r2SCAN meta-GGA run on YBiO4 [No. 13] finished: atomic volume = 13 Å³/atom
r²SCAN+D4 run on CuTa2S4 [No. 62], (001)-oriented surface finished: γ_surf = 0.7 J/m2